Computed values

r2SCAN-L predicts that Mg<sub>2</sub>CdHgZn<sub>2</sub>Te<sub>6</sub> (space group #3) ((001)-plane biaxial strain: +2.4%) has a computed energy gap of 0.58 eV.

mBEEF predicts that La2ZrInO (space group P4/mmm) has a formation energy from the elements of -1.39 eV per atom.

LDA predicts that Ti<sub>2</sub>In (space group #194) has a formation energy from the elements of -0.17 eV per atom.

SevenNet-l3i5 (machine-learned potential) predicts that InB<sub>4</sub>N<sub>5</sub> (space group #119) (remark: without LO-TO splitting) has a highest optical phonon frequency at Γ of 1128 cm⁻¹.

WC predicts that Mg<sub>2</sub>ZnCd<sub>3</sub>Se<sub>3</sub>Te<sub>3</sub> (space group #8) (remark: doubtful: it includes the strain energy of another functional's geometry) has a formation energy from the elements of -0.64 eV per atom.

HSE06 gives beryllium arsenide (Be<sub>3</sub>As<sub>2</sub>) (space group #194) a computed energy gap of 1.60 eV.

HSE06 gives PbYAgS<sub>2</sub>Se (space group #63) a lowest zone-center optical phonon frequency (negative if imaginary) of -39.82 cm⁻¹.

r2SCAN predicts that L12 Pd<sub>3</sub>Sn (space group #221) (+1.5% biaxial strain in (111), no Poisson relaxation) has a lowest zone-center optical phonon frequency (negative if imaginary) of 92.23 cm⁻¹.

r2SCAN gives GaInSSe (space group #160) a formation energy from the elements of -0.47 eV per atom.

LDA gives SiN2 (space group Pa-3) (remark: without LO-TO splitting) a highest optical phonon frequency at Γ of 1046 cm⁻¹.

PBEsol predicts that CsInS<sub>2</sub> (space group #166) has a shear modulus (VRH average) of 22.09 GPa, a VRH Young's modulus of 57.25 GPa, an elastic stiffness constant C<sub>11</sub> of 73.45 GPa, an elastic stiffness constant C<sub>12</sub> of 35.07 GPa and an elastic stiffness constant C<sub>13</sub> of 28.41 GPa.

r2SCAN predicts that SrNbO3 (space group I4/mcm) has a density of states within about 0.2 eV of the Fermi energy of 0.266 states/eV per atom.

B3PW91 predicts that Ra<sub>2</sub>AuInO<sub>4</sub> (space group #123) ((110)-plane biaxial strain: +1.5%) has a computed direct gap E<sub>g</sub>,dir of 2.981 eV.

rVV10 predicts that ZrPt2S2Te4 (space group P3m1) (at 1 GPa) has a density of states within about 0.2 eV of the Fermi energy of 0.467 states/eV per atom.

PET-OMAD-S (machine-learned potential) gives copper aluminum disulfide (CuAlS<sub>2</sub>) (space group #115) an isotropic average of the lattice thermal conductivity tensor at 300 K of 9.726 W/mK, a lattice thermal conductivity κ<sub>⊥</sub> (normal to c) at 300 K of 10.80 W/mK, a c-axis phonon thermal conductivity κ<sub>ph</sub> at T = 300 K of 7.580 W/mK and an average lattice thermal conductivity of the isotopically pure crystal at 300 K of 9.798 W/mK.

r2SCAN gives K2Na2HfTe4 (space group C222) a CBM effective mass of 1.21 m_0.